Formula, Space group, System, Theory, Remark, Result
Ti5GeSi2, Ama2, -, r2SCAN meta-GGA, -, electronic density of states near the Fermi level (within about 0.4 eV) 0.646 states/eV per atom
SrCa2Zn2Si2, No. 166, "neutral Sr antisite on the Ca site, simulation box of 28 atoms", r2SCAN meta-GGA, -, electronic density of states near the Fermi level (within about 0.4 eV) 0.394 states/eV per atom
RhPt2Sn4, No. 12, -, HSE06 hybrid DFT, -, electronic density of states near the Fermi level (within about 0.4 eV) 0.292 states/eV per atom
Ba2ZrRuO6, No. 139, "O-site F, substitution level 1/18", r2SCAN meta-GGA, -, electronic density of states near the Fermi level (within about 0.4 eV) 0.248 states/eV per atom; spin polarization P close to the Fermi level -97.00 %; net μ_spin per cell 5 Bohr magnetons; max. atomic spin moment ms 1.177 Bohr magnetons
Hf2Zr4CN5, No. 47, "N-site As (site 1 of 3), substitution level 1/20", r2SCAN meta-GGA, -, electronic density of states near the Fermi level (within about 0.4 eV) 0.305 states/eV per atom
V3Pd2, I4/mmm, -, OFR2, -, electronic density of states near the Fermi level (within about 0.4 eV) 0.901 states/eV per atom
MgAg2Ga5, No. 55, "Ga-site Zn (site 2 of 3), substitution level 1/20", r2SCAN meta-GGA, -, electronic density of states near the Fermi level (within about 0.4 eV) 0.300 states/eV per atom
NbMo4SSe9, -, "neutral Se vacancy defect (site 2 of 5) in a sheet, simulation box of 30 atoms", vdW-DF-C09, -, electronic density of states near the Fermi level (within about 0.4 eV) 0.454 states/eV per atom
A15 Mo3Pt, -, "Mo-site Ga, substitution level 1/24", HSE06 hybrid DFT, -, electronic density of states near the Fermi level (within about 0.4 eV) 0.711 states/eV per atom
MoPt6Pd, No. 123, -, HSE03, -, electronic density of states near the Fermi level (within about 0.4 eV) 0.768 states/eV per atom
SrNi4O8, No. 166, "Ni-site Rh (site 1 of 2), substitution level 1/8", r2SCAN meta-GGA, -, electronic density of states near the Fermi level (within about 0.4 eV) 0.414 states/eV per atom; spin polarization P close to the Fermi level 48.35 %; net μ_spin per cell 2.806 Bohr magnetons; max. atomic spin moment ms 1.612 Bohr magnetons
CoIr3, Pm-3m, -, rMGGAC, -, electronic density of states near the Fermi level (within about 0.4 eV) 1.374 states/eV per atom
Ca4Cu3Al, No. 25, "neutral Al vacancy defect, simulation box of 32 atoms", r2SCAN meta-GGA, -, electronic density of states near the Fermi level (within about 0.4 eV) 0.630 states/eV per atom
Ta2Ru, No. 63, -, DFT (PBEsol), -, electronic density of states near the Fermi level (within about 0.4 eV) 0.784 states/eV per atom
La2Pd2Pt2AgGa3, No. 24, -, DFT (PBEsol), -, electronic density of states near the Fermi level (within about 0.4 eV) 0.581 states/eV per atom; ΔE_mix vs. P-4m2 La2Pd4AgGa3 and P-4m2 La2Pt4AgGa3 -4.514 meV per atom
YNi4As2, No. 136, -, SOGGA, -, electronic density of states near the Fermi level (within about 0.4 eV) 0.774 states/eV per atom
NaCd4As3, No. 166, -, HSE06 hybrid DFT, -, electronic density of states near the Fermi level (within about 0.4 eV) 0.041 states/eV per atom
IrPd3, No. 139, -, DFT (PBEsol), -, electronic density of states near the Fermi level (within about 0.4 eV) 1.451 states/eV per atom
TaPd2Cu, No. 139, "neutral Cu antisite on the Pd site, simulation box of 32 atoms", HSE06 hybrid DFT, -, electronic density of states near the Fermi level (within about 0.4 eV) 0.447 states/eV per atom
SrPd3Au2, No. 191, "Sr-site La, substitution level 1/6", TM, -, electronic density of states near the Fermi level (within about 0.4 eV) 0.555 states/eV per atom
Hf2TiSe4Te2, No. 12, "Hf-site Sb, substitution level 1/6", r2SCAN meta-GGA, -, electronic density of states near the Fermi level (within about 0.4 eV) 0.251 states/eV per atom
ω-Ti, -, "Pb substitutional (14-fold site), substitution level 1/36", HSEsol, "doubtful: the average over energy may be far from the value at the Fermi level itself, and can even change the other way", electronic density of states near the Fermi level (within about 0.4 eV) 0.648 states/eV per atom
Hf4S3Se3Te2, P1, "neutral S vacancy (site 3 of 3), 24-atom cell", rVV10, doubtful: it relaxed to a cell whose proportions differ from the given one's by over 8%, electronic density of states near the Fermi level (within about 0.4 eV) 0.388 states/eV per atom
RhRu6, No. 12, -, WC, -, electronic density of states near the Fermi level (within about 0.4 eV) 1.075 states/eV per atom
Al5N4P, No. 119, "neutral P vacancy defect, simulation box of 50 atoms", GAM, -, electronic density of states near the Fermi level (within about 0.4 eV) 0.122 states/eV per atom
TiMnPd14, P4/mmm, "neutral C interstitial, 32-atom cell", DFT (PBEsol), -, electronic density of states near the Fermi level (within about 0.4 eV) 0.932 states/eV per atom; spin polarization P close to the Fermi level 0.53 %; max. atomic spin moment ms 3.779 Bohr magnetons
C54-TiSi2, -, "Si-site Cd, 25% Cd doping", DFT (PBEsol), -, electronic density of states near the Fermi level (within about 0.4 eV) 0.739 states/eV per atom
CrCuAl2, No. 123, "Cr-site Ti, substitution level 1/8", r2SCAN+rVV10, -, electronic density of states near the Fermi level (within about 0.4 eV) 0.464 states/eV per atom; spin polarization P close to the Fermi level 2.72 %; net μ_spin per cell 17.15 Bohr magnetons; max. atomic spin moment ms 2.831 Bohr magnetons
Ba2LaTi3O9, P2/m, "Hf substituting for Ti (site 2 of 2), 1 in 6", DFT (PBEsol), -, electronic density of states near the Fermi level (within about 0.4 eV) 0.229 states/eV per atom
Co2WSiGe, No. 63, -, r2SCAN+rVV10, -, electronic density of states near the Fermi level (within about 0.4 eV) 0.688 states/eV per atom; ΔE_mix vs. I4/mmm Co2WSi2 and I4/mmm Co2WGe2 8.456 meV per atom
IrSn, No. 164, "Sn-site As, substitution level 1/18", HSE06 hybrid DFT, -, electronic density of states near the Fermi level (within about 0.4 eV) 0.297 states/eV per atom
TiNbAl2, No. 119, "Al-site Hg (site 1 of 2), substitution level 1/18", r2SCAN+SOC, -, electronic density of states near the Fermi level (within about 0.4 eV) 0.604 states/eV per atom